Calculated properties

RhPdCu (P4/nmm, tetragonal) | DFT-r2SCAN | interband ε_2 at 3 eV: 11 | interband ε_2 at 5 eV: 5.3
Pa7Tl (Fm-3m, cubic) | DFT-r2SCAN | interband ε_2 at 3 eV: 18 | interband ε_2 at 5 eV: 13
BiZrS2 (R-3m) | DFT-r2SCAN | interband ε_2 at 0.5 eV: 23 | interband ε_2 at 0.75 eV: 26 | interband ε_2 at 1 eV: 13 | interband ε_2 at 1.25 eV: 9.6 | interband ε_2 at 1.5 eV: 6.2 | interband ε_2 at 2 eV: 5.4
Mg8NiGa2 (C2/m) | DFT-r2SCAN | interband ε_2 at 3 eV: 11 | interband ε_2 at 5 eV: 2.1
BaC8 (Fddd, orthorhombic) | DFT-r2SCAN | interband ε_2 at 0.5 eV: 36 | interband ε_2 at 0.75 eV: 17 | interband ε_2 at 1 eV: 9.7 | interband ε_2 at 1.25 eV: 7.3 | interband ε_2 at 1.5 eV: 5.2 | interband ε_2 at 2 eV: 2.5
Zr2Cu (I4/mcm, tetragonal) | DFT-r2SCAN | interband ε_2 at 3 eV: 12 | interband ε_2 at 5 eV: 7.0
TaSeS (P-3m1) | r²SCAN+rVV10 | interband ε_2 at 0.5 eV: 0.38 | interband ε_2 at 0.75 eV: 2.1 | interband ε_2 at 1 eV: 1.1 | interband ε_2 at 1.25 eV: 2.2 | interband ε_2 at 1.5 eV: 5.2 | interband ε_2 at 2 eV: 4.7
PdCuAu2 (P4/mmm, tetragonal) | DFT-r2SCAN | interband ε_2 at 0.5 eV: 48 | interband ε_2 at 0.75 eV: 36 | interband ε_2 at 1 eV: 29 | interband ε_2 at 1.25 eV: 22 | interband ε_2 at 1.5 eV: 16 | interband ε_2 at 2 eV: 13
Sr2RhZn3Ge4 (P-4m2, tetragonal) | DFT-r2SCAN | interband ε_2 at 0.5 eV: 69 | interband ε_2 at 0.75 eV: 40 | interband ε_2 at 1 eV: 35 | interband ε_2 at 1.25 eV: 20 | interband ε_2 at 1.5 eV: 14 | interband ε_2 at 2 eV: 9.2
ordered Sr0.5Ca0.5La (R3m, rhombohedral) | DFT-r2SCAN | interband ε_2 at 3 eV: 5.5 | interband ε_2 at 5 eV: 2.0
ordered Au3In0.75Ga0.25 (P4/mmm, tetragonal) | DFT-r2SCAN | interband ε_2 at 0.5 eV: 56 | interband ε_2 at 0.75 eV: 17 | interband ε_2 at 1 eV: 14 | interband ε_2 at 1.25 eV: 13 | interband ε_2 at 1.5 eV: 13 | interband ε_2 at 2 eV: 11
RhIrPdPt (R3m, rhombohedral) | DFT-r2SCAN | interband ε_2 at 0.5 eV: 192 | interband ε_2 at 0.75 eV: 142 | interband ε_2 at 1 eV: 79 | interband ε_2 at 1.25 eV: 47 | interband ε_2 at 1.5 eV: 38 | interband ε_2 at 2 eV: 27